Computed values

r2SCAN on r2SCAN+rVV10 geometries predicts that a proton bonded to O at the 180° domain wall on (010) in polar orthorhombic (Pca2₁) ZrO2 (with the tetragonal pattern reversed and the polar layers in register, which is locally Pbca, charge +1, defect at (0.25, 0.75, 0.25) of the non-polar parent's cell, 3-fold O site, one defect per 54 Å² of wall) (remark: not checked against measurements; uncorrected for its images' field, which can attract the wall) has a binding energy to the wall (positive if they attract) of 0.020 eV and a size of its energy difference between the two domains of 0.001 eV.

HSE06 on r2SCAN+rVV10 geometries gives Zr in place of Hf at the 180° domain wall on (010) in polar orthorhombic (Pca21) Hf0.5Zr0.5O2 (with the tetragonal pattern kept and the polar layers in register, cations ordered in planes that alternate along c, at +1% biaxial strain across the polar axis, charge 0, defect at (0, 0, 0) of the non-polar parent's cell, one defect per 53 Å² of wall) (remark: not checked against measurements) a binding energy to the wall (positive if they attract) of 0.016 eV and a size of its energy difference between the two domains of 0.001 eV.

r2SCAN on r2SCAN+rVV10 geometries gives wurtzite AlN with Mg replacing Al at the 180° domain wall on (11-20) (the armchair inversion boundary, charge -1, one defect per 107 Å² of wall) (remark: not checked against measurements; uncorrected for its images' field, which can attract the wall) a binding energy to the wall (positive if they attract) of 0.019 eV and a size of its energy difference between the two domains of 0.000 eV.

HSE06 on r2SCAN+rVV10 geometries gives wurtzite GaN with F replacing N at the 180° domain wall on (10-10) (the zigzag inversion boundary IDB*, charge +2, one defect per 99 Å² of wall) (remark: not checked against measurements; uncorrected for its images' field, which can attract the wall) a binding energy to the wall (positive if they attract) of 0.357 eV and a size of its energy difference between the two domains of 0.001 eV.

r2SCAN on r2SCAN+rVV10 geometries gives Sr dopant on the Hf site at the 180° (010) domain wall in orthorhombic Pca2_1 HfO2 (with the tetragonal pattern kept and the polar layers in register, charge -2, defect at (0, 0, 0) of the non-polar parent's cell, one defect per 53 Å² of wall) (remark: not checked against measurements; the wall slides freely from some places; uncorrected for its images' field, which can attract the wall) a binding energy to the wall (positive if they attract) of 0.176 eV.

LDA on r2SCAN+rVV10 geometries predicts that La dopant on the Hf site at the 180° (010) domain wall in orthorhombic Pca2_1 HfO2 (with the tetragonal pattern kept and the polar layers in register, charge -1, defect at (0, 0, 0) of the non-polar parent's cell, one defect per 106 Å² of wall) (remark: not checked against measurements; uncorrected for its images' field, which can attract the wall) has a binding energy to the wall (positive if they attract) of 0.267 eV and a size of its energy difference between the two domains of 0.001 eV.

r2SCAN on r2SCAN+rVV10 geometries gives the Hf-on-Nb substitutional defect at the 180° ferroelectric domain wall parallel to (11-20) in R3c LiNbO3 (the Y wall, charge -1, defect at (0.5, 0.5, 0.5) of the non-polar parent's rhombohedral cell, one defect per 82 Å² of wall) (remark: not checked against measurements; uncorrected for its images' field, which can attract the wall) a binding energy to the wall (positive if they attract) of 0.121 eV and a size of its energy difference between the two domains of 0.001 eV.

LDA on r2SCAN+rVV10 geometries predicts that N dopant on the O site at the 180° (010) domain wall in orthorhombic Pca2_1 HfO2 (with the tetragonal pattern reversed and the polar layers in register, which is locally Pbca, charge -1, defect at (0.25, 0.25, 0.25) of the non-polar parent's cell, 4-fold O site, one defect per 53 Å² of wall) (remark: not checked against measurements; uncorrected for its images' field, which can attract the wall) has a binding energy to the wall (positive if they attract) of 0.007 eV and a size of its energy difference between the two domains of 0.000 eV.

r2SCAN+rVV10 gives Sc in place of Al at the 180° domain wall on (21-30) in wurtzite AlN (an IDB* with a kink every 2½ cells, whose step moves those kinks, charge 0, one defect per 123 Å² of wall) (remark: not checked against measurements) a binding energy to the wall (positive if they attract) of 0.080 eV and a size of its energy difference between the two domains of 0.000 eV.

LDA on r2SCAN+rVV10 geometries predicts that a vacancy on the O sublattice at the 180° ferroelectric domain wall on (100) in polar orthorhombic (Pca2₁) HfO2 (with the tetragonal pattern kept and the polar layers in register, charge +2, defect at (0.25, 0.25, 0.25) of the non-polar parent's cell, 4-fold O site, one defect per 51 Å² of wall) (remark: not checked against measurements; the fixed cell favours places midway through a step; uncorrected for its images' field, which can attract the wall) has a binding energy to the wall (positive if they attract) of 0.293 eV.

HSE06 on r2SCAN+rVV10 geometries predicts that Nd dopant on the Hf site at the 180° (010) domain wall in orthorhombic Pca2_1 Hf0.5Zr0.5O2 (with the tetragonal pattern reversed and the polar layers in register, which is locally Pbca, cations ordered in planes that alternate along c, charge -1, defect at (0, 0, 0) of the non-polar parent's cell, one defect per 53 Å² of wall) (remark: not checked against measurements; uncorrected for its images' field, which can attract the wall) has a binding energy to the wall (positive if they attract) of 0.070 eV and a size of its energy difference between the two domains of 0.000 eV.

PBEsol on r2SCAN+rVV10 geometries predicts that Y dopant on the Hf site at the 180° (100) domain wall in orthorhombic Pca2_1 Hf0.5Zr0.5O2 (with the tetragonal pattern reversed and the polar layers in register, cations ordered in planes that alternate along c, charge -1, defect at (0, 0, 0) of the non-polar parent's cell, one defect per 51 Å² of wall) (remark: not checked against measurements; uncorrected for its images' field, which can attract the wall) has a binding energy to the wall (positive if they attract) of 0.101 eV and a size of its energy difference between the two domains of 0.004 eV.

r2SCAN on r2SCAN+rVV10 geometries predicts that Nd in place of Li at the 180° domain wall on (11-20) in R3c LiNbO3 (the Y wall, charge +2, defect at (0.25, 0.25, 0.25) of the non-polar parent's rhombohedral cell, one defect per 82 Å² of wall) (remark: not checked against measurements; uncorrected for its images' field, which can attract the wall) has a binding energy to the wall (positive if they attract) of 0.067 eV and a size of its energy difference between the two domains of 0.000 eV.

r2SCAN+rVV10 predicts that Al in place of Hf at the 180° domain wall on (100) in polar orthorhombic (Pca21) Hf0.5Zr0.5O2 (with the tetragonal pattern reversed and the polar layers in register, cations ordered in planes that alternate along c, charge -1, defect at (0, 0, 0) of the non-polar parent's cell, one defect per 51 Å² of wall) (remark: not checked against measurements; the wall slides freely from some places; the wall is held partway through a step, so it depends on the defects' spacing; uncorrected for its images' field, which can attract the wall) has a binding energy to the wall (positive if they attract) of 0.271 eV.

HSE06 on r2SCAN+rVV10 geometries gives a co-substituted Mg/Hf pair on two Ga sites at the 180° ferroelectric domain wall parallel to (10-10) in wurtzite GaN (the zigzag inversion boundary IDB*, charge 0, defect at (0.333, 0.667, 0) and (-0.333, 0.333, -0.5) of the non-polar parent's cell, one defect per 99 Å² of wall) (remark: not checked against measurements; a deeper place may be missing) a binding energy to the wall (positive if they attract) of 0.105 eV.

r2SCAN on r2SCAN+rVV10 geometries predicts that a vacancy of Pb at the head-to-tail 90° domain wall on (101) in tetragonal PbTiO3 (charge -2, defect at (0, 0, 0) of the non-polar parent's cell, one defect per 89 Å² of wall) (remark: not checked against measurements; the periodic cell distorts the wall's potential step; uncorrected for its images' field, which can attract the wall) has a binding energy to the wall (positive if they attract) of 0.092 eV and a size of its energy difference between the two domains of 0.002 eV.

PBEsol on r2SCAN+rVV10 geometries predicts that Fe on the Ti site at the 180° ferroelectric domain wall on the (100) plane in tetragonal PbTiO3 (with a and b clamped to SrTiO3, charge -1, defect at (0.5, 0.5, 0.5) of the non-polar parent's cell, one defect per 65 Å² of wall) (remark: not checked against measurements; uncorrected for its images' field, which can attract the wall) has a binding energy to the wall (positive if they attract) of 0.047 eV and a size of its energy difference between the two domains of 0.001 eV.

LDA on r2SCAN+rVV10 geometries predicts that wurtzite AlN with Nd replacing Al at the 180° domain wall on (11-20) (the armchair inversion boundary, charge 0, one defect per 107 Å² of wall) (remark: not checked against measurements) has a binding energy to the wall (positive if they attract) of 0.037 eV and a size of its energy difference between the two domains of 0.000 eV.

PBEsol on r2SCAN+rVV10 geometries predicts that tetragonal BaTiO3, 180° DW, (100) wall plane, V_O at the wall (with a and b clamped to SrTiO3, charge +2, defect at (0.5, 0, 0.5) of the non-polar parent's cell, one defect per 65 Å² of wall) (remark: not checked against measurements; uncorrected for its images' field, which can attract the wall) has a binding energy to the wall (positive if they attract) of 0.005 eV and a size of its energy difference between the two domains of 0.000 eV.

PBEsol on r2SCAN+rVV10 geometries predicts that a vacancy on the O sublattice at the 180° ferroelectric domain wall on (010) in polar orthorhombic (Pca2₁) ZrO2 (with the tetragonal pattern kept and the polar layers in register, charge 0, defect at (0.25, 0.75, 0.25) of the non-polar parent's cell, 3-fold O site, one defect per 54 Å² of wall) (remark: not checked against measurements) has a binding energy to the wall (positive if they attract) of 0.117 eV and a size of its energy difference between the two domains of 0.000 eV.

HSE06 on r2SCAN+rVV10 geometries predicts that Ta in place of Hf paired with N in place of O at the 180° domain wall on (010) in polar orthorhombic (Pca21) Hf0.5Zr0.5O2 (with the tetragonal pattern reversed and the polar layers in register, which is locally Pbca, cations ordered in planes that alternate along c, charge 0, defect at (0, 0, 0) and (0.25, -0.25, 0.25) of the non-polar parent's cell, 3-fold O site, one defect per 53 Å² of wall) (remark: not checked against measurements) has a binding energy to the wall (positive if they attract) of 0.089 eV and a size of its energy difference between the two domains of 0.001 eV.

PBEsol on r2SCAN+rVV10 geometries predicts that La in place of Zn at the 180° domain wall on (21-30) in wurtzite ZnO (an IDB* with a kink every 2½ cells, whose step moves those kinks, charge +1, one defect per 89 Å² of wall) (remark: not checked against measurements; uncorrected for its images' field, which can attract the wall) has a binding energy to the wall (positive if they attract) of 0.106 eV and a size of its energy difference between the two domains of 0.000 eV.

LDA on r2SCAN+rVV10 geometries gives Al in place of Hf at the head-to-tail 90° domain wall on (011) in polar orthorhombic (Pca21) HfO2 (a twin that exchanges b and c, by the operation (a,c,b), charge -1, defect at (0, 0, 0) of the non-polar parent's cell, one defect per 74 Å² of wall) (remark: not checked against measurements; the periodic cell distorts the wall's potential step; the wall slides freely from some places; uncorrected for its images' field, which can attract the wall) a binding energy to the wall (positive if they attract) of 0.306 eV.

HSE06 on r2SCAN+rVV10 geometries gives H in place of O at the 180° domain wall on (010) in polar orthorhombic (Pca21) Hf0.5Zr0.5O2 (with the tetragonal pattern reversed and the polar layers in register, which is locally Pbca, cations ordered in planes that alternate along c, charge +1, defect at (0.25, 0.75, 0.25) of the non-polar parent's cell, 3-fold O site, one defect per 53 Å² of wall) (remark: not checked against measurements; uncorrected for its images' field, which can attract the wall) a binding energy to the wall (positive if they attract) of 0.001 eV and a size of its energy difference between the two domains of 0.000 eV.